First-principles data

* Fm-3m HoTe(100) on Pnnm CuSe2(101): r2SCAN+rVV10 work of separation 2.26 J/m², shortest distance across 2.72 Å, contact potential -1.98 eV
* BL CaI2: r2SCAN+rVV10 work of separation 0.159 J/m², shear stiffness 8.00 GPa/nm, gap between the layers' outermost nuclei 3.45 Å
* P42/nmc HgI2(001) on Fmmm Cs2P3(111): r2SCAN+rVV10 work of separation 0.292 J/m², shortest distance across 3.70 Å, interface dipole 2.02 eV
* P-3m1 TiTe2(0001) on P-4m2 AlGaAs2(112) [zincblende (110)]: r2SCAN+rVV10 (remark: this method failed a lab check: work of separation) work of separation 0.253 J/m²
* P63/mmc Os(10-11) on 6H SiC(10-10): r2SCAN+rVV10 (remark: this method failed a lab check: work of separation) work of separation 4.22 J/m²
* PtIn2(111) deposited on Ni3S2(10-11), coincidence cell 3: r2SCAN+rVV10 work of separation 1.46 J/m², shortest distance across 2.54 Å, contact potential -0.529 eV
* RbSmSe2(10-14) deposited on Si(110): r2SCAN+rVV10 work of separation 0.805 J/m², shortest distance across 2.39 Å, interface dipole -2.16 eV
* InTe(100) deposited on YAg(110), coincidence cell 4: r2SCAN+rVV10 work of separation 1.66 J/m², shortest distance across 2.92 Å, contact potential 1.01 eV
* Mo3Ga(111) deposited on Ge(111): r2SCAN+rVV10 (remark: this method failed a lab check: work of separation) work of separation 3.68 J/m²
* P63/mmc MoSe2(0001) on P-3m1 BaMg2Bi2(0001), fit 2: r2SCAN+rVV10 work of separation 0.409 J/m², shortest distance across 2.91 Å, interface dipole 0.202 eV
* Fm-3m Al(111) on I4/mcm Mo5Si3(110): r2SCAN+rVV10 work of separation 3.46 J/m², shortest distance across 2.58 Å, contact potential -0.516 eV
* SrNb2O6(010) deposited on Sb2S3(100): r2SCAN+rVV10 work of separation 0.618 J/m², shortest distance across 2.31 Å, interface dipole -0.275 eV